First-principles data

* CuF₃ (copper fluoride) [P6₃22], -1% biaxial strain in the (10-10) plane: r2SCAN meta-GGA strain energy 1.061 meV/atom, half-trace of the in-plane stress tensor (compression negative) -1.609 GPa
* CH2ClF [P21], at 2 GPa: DD-PBE0 calculated min. direct gap 10.53 eV
* VB [I41/amd]: PBEsol+DMFT calculated band gap 0.00 eV [observed: VB (Cmcm): band gap 0 eV (metallic, no gap)]
* AcCuOTe [P4/nmm], +2% biaxial strain in the (001) plane, other dimensions held: r2SCAN meta-GGA (remark: without LO-TO splitting) ω_max(Γ) 386 cm⁻¹
* TaNb₃AsBi₃ [Pmm2], +2.4% uniaxial strain along [010], other dimensions held: HISS calculated band gap 0.00 eV
* rock-salt PbSe [Fm3̄m], +3.6% shear strain between [001] and [110]: DFT-LDA strain energy 2.247 meV/atom, stress in shear 0.739 GPa
* SrCu₄As₂ (strontium copper arsenide) [R3̄m]: DFT (PBEsol) mean density of states in a window of roughly ±0.2 eV centred on EF 0.248 states/eV per atom
* ThSiSe [I4/mmm], +3% shear strain between [110] and [001]: HSE12s calculated band gap 0.00 eV
* Y2Fe2CSi2 [C2/m], at 1.5 GPa: r2SCAN meta-GGA (remark: without LO-TO splitting) ω_max(Γ) 867 cm⁻¹
* α-quartz GeO₂, -1.5% biaxial strain in the (0001) plane: DFT-LDA strain energy 1.440 meV/atom, half-trace of the in-plane stress tensor (compression negative) -1.278 GPa
* CaPb₄S₅ (calcium lead sulfide) [Immm]: PET-MAD-S 1.6 (machine-learned potential) incompressibility 56 GPa
* Mo₂Ru₄AgAl intermetallic [R3̄m], -1.2% uniaxial strain along [0001]: PET-OMat-S (machine-learned potential) (remark: without LO-TO splitting) ω_max(Γ) 365 cm⁻¹